| formula | symmetry | case | theory | remark | result |
|---|---|---|---|---|---|
| the reaction N(CH3)3* → CH3N(CH2)CH3* + H* on Al-terminated Al3Ti(110) | - | - | harmonic transition-state theory on optB88-vdW//rev-vdW-DF2 | the same calculation in rev-vdW-DF2 missed its lab check on barriers; a lower minimum than the products' lies just after the saddle | log10 of the backward rate constant in s⁻¹ (300 °C, per site at unit coverages) 1.9 |
| clean monoclinic HfO2(-111) surface | - | F atom (bonded to Hf of the surface; accepting an H bond from O) of reacted HF (split into F (on Hf) and H (on O)), surface coverage 0.76 nm⁻² | r²SCAN+rVV10 | other products may be lower | bond length F-Hf (to the surface) 1.97 Å; hydrogen-bond length from H to its acceptor (accepted from O) 1.98 Å; height above the adsorbate-free surface's top heavy atom 0.6 Å |
| interstitial H near the interface of SiO2 on Si(110) | - | 0.2 Å into the Si from interface 1, bonded to 1 Si at charge +1, bonded to 1 Si at charge -1 | TASK | one site in one model; its depth differs with its charge; the same calculation in HSE06 missed its lab check | transition level above valence band of Si (+1/-1) 0.70 eV |
| Si(100)-(2×1), with one H on each dimer atom | - | C atom (in C10H14IrO4; bonded to 3 H and C; one of 4 alike) of the adsorbed product of the step Si-H* + Ir(acac)3 → Si-Ir(acac)2* + Hacac, coverage 0.85 per nm² | HSE06 ΔSCF on r²SCAN+rVV10 geometries | not checked against measurements; the product may have lower forms | core-level C 1s binding-energy shift (relative to C bonded to 3 H and C in gaseous Ir(acac)3) -0.28 eV |
| CH3C(O)2CHC(CH)O_ads on ruthenium (10-15) | - | - | r²SCAN+rVV10//rev-vdW-DF2 | the same calculation in rev-vdW-DF2 missed its lab check | formation energy (against CH4(g), H2O(g) and H2(g)) 4.42 eV |
| the gas-phase dissociative electron attachment e⁻ + PtOF → PtF⁻ + O | - | - | CCSD(T)//ωB97X-D3(BJ) | not checked against measurements; a ground state's spin is unsure | thermochemical threshold energy at 0 K 1.85 eV |
| amorphous Si3N4 with 4.3×10¹⁴ cm⁻² NH2 and 4.3×10¹⁴ cm⁻² NH | - | tetrakis(dimethylamido)titanium adsorbed on a full inhibitor layer of acetylacetone (enol) (bound by Hacac + NH2* → C5H7O2* + NH3; 3.4 per nm²), less one molecule per cell,, 1.16 nm² periodic slab model | r²SCAN+rVV10 | not checked against measurements; one patch of a glass that a learned potential made; the slab has a lower form | molecular adsorption energy (negative if bound) -0.66 eV |
| single Mo adatom on Ti-substituted Cu(111) (Ti in 1/4 of the top layer) | - | - | r²SCAN+rVV10 | this method missed its lab check on metal adatoms; the added element's arrangement is assumed | adsorption energy from the free atom (negative if bound) -2.758 eV |
| reaction CH2CHCHC* → CHCHCHC* + H* on Si-terminated ZrSi2(021) (axes c < a < b) | - | - | harmonic transition-state theory on RPBE//rev-vdW-DF2 | - | log10 of the forward rate constant in s⁻¹ (200 °C) 1.6; log10 of the forward rate constant in s⁻¹ (300 °C) 3.5; log10 of the forward rate constant in s⁻¹ (400 °C) 4.9; log10 of the backward rate constant in s⁻¹ (300 °C, per site at unit coverages) 5.3 |
| CH3C(CH3)NH_ads → CH3C(CH3)N_ads + H_ads on silicon-terminated TaSi2(10-12) | - | - | rev-vdW-DF2 | not checked against measurements | reaction energy (each species adsorbed separately) -0.29 eV |
| IrH(PF3)4* → Ir(PF3)4* + H* on Ir(111) | - | - | harmonic transition-state theory on RPBE//rev-vdW-DF2 | no saddle, as the path falls straight to the products; further bonds break past the saddle; the reactant is unbound in this method, so this means little | log10 of the forward rate constant in s⁻¹ (200 °C) 1.5; log10 of the forward rate constant in s⁻¹ (300 °C) 3.3; log10 of the forward rate constant in s⁻¹ (400 °C) 4.5 |
| acac_ad + CH3OH_ad → Hacac_ad + CH3O_ad on the (110) surface of Mo | - | Hacac: acetylacetone (enol), acac: acetylacetonate | harmonic transition-state theory on r²SCAN+rVV10//rev-vdW-DF2 | the same calculation in rev-vdW-DF2 missed its lab check on barriers | log10 of the backward rate constant in s⁻¹ (300 °C, per site at unit coverages) 8.4 |
| epitaxial V strained to the in-plane lattice of Mo(100) | - | - | r²SCAN+rVV10 | this method missed its lab check on wetting; the slab's magnetism may be an artefact | energy per atom to add monolayer 1 from the unstrained bulk metal (negative if it wets) -0.74 eV; energy per atom to add monolayer 2 from the unstrained bulk metal 0.03 eV; energy per atom to add monolayer 3 from the unstrained bulk metal -0.06 eV; change in surface energy from the first monolayer, against the bulk metal -1.20 J/m²; binding energy per atom of the first monolayer against free atoms (positive if bound) 5.65 eV; energy per atom to bury the first monolayer under the substrate's top layer 0.43 eV |
| gas-phase dissociative ionization e⁻ + AlMe(CF3) → AlMe + CF3⁺ + 2 e⁻ | - | - | PBE0-D3(BJ)//ωB97X-D3(BJ) | not checked against measurements | thermochemical threshold energy at 0 K 10.95 eV |
| ZrC (zirconium carbide) | Fm-3m, no. 225 | (111) coherent twin boundary with an anion twin plane | DFT-r2SCAN | not checked against measurements | fault energy 1893 mJ/m² |
| GaSb (gallium antimonide) | F-43m, no. 216 | Sb vacancy at the (110) antiphase boundary, charge state +1 | HSE06 on r²SCAN geometries (VASP) | not checked against measurements | segregation energy (on the site nearest the fault plane, negative if bound) -0.840 eV |